Calculated properties

We ran r²SCAN+U shifted to the HSE06 gap on Fe3(PO4)2(OH)3 (Pbcn) and found that its photon energy hν at the 1 per micron onset of direct absorption is 3.53 eV, its theoretical absorption edge offset above Eg is 0.02 eV, its photon energy hν at the 10 per micron onset of direct absorption is 4.15 eV, its α_dir(589 nm) is 0.00 per μm and its ideal solar cell efficiency η (thickness L = 0.5 μm, direct absorption) is 1.1 %. When BaSr2Ge3O9 (P-1) is calculated with r²SCAN shifted to the HSE06 gap, the photon energy hν at the 1 per micron onset of direct absorption is 5.51 eV, the theoretical absorption edge offset above Eg is 0.41 eV, the photon energy hν at the 10 per micron onset of direct absorption is 6.36 eV, the α_dir(589 nm) is 0.00 per μm and the ideal solar cell efficiency η (thickness L = 0.5 μm, direct absorption) is 0.0 %.